Simulation summary

HISS run on UAuCu4 (F-43m) (remark: not the ground state) finished: density of states within about 0.4 eV of the Fermi level = 0.590 states/eV per atom, spin polarisation near the Fermi level = 79.26 %, largest spin moment on one atom = 1.177 μB
optB88-vdW run on Y4Ir4Ga (C2/m), neutral Y vacancy (6-fold site), 27-atom cell finished: density of states within about 0.4 eV of the Fermi level = 0.613 states/eV per atom
optB88-vdW run on Ca2PdAu (P4/mmm), neutral point defect V_Au, supercell of 32 atoms finished: density of states within about 0.4 eV of the Fermi level = 0.462 states/eV per atom
HSE run on YPd5Al2 (Fmmm), Ga substituting for Al, 1 in 8 (remark: doubtful) finished: density of states within about 0.4 eV of the Fermi level = 0.206 states/eV per atom